silicon-I, Cd substitutional (Cd_Si), charge 0, spin 1, about C3v symmetry, nucleus: Si with 4 Si at 2.36 Å, 3.73 Å from the atom with the most spin, mean of 6 alike by PBEsol on HSE06 geometries (remark: the ground state is unsure) → net spin on the atom (in its Voronoi cell) 0.033 electrons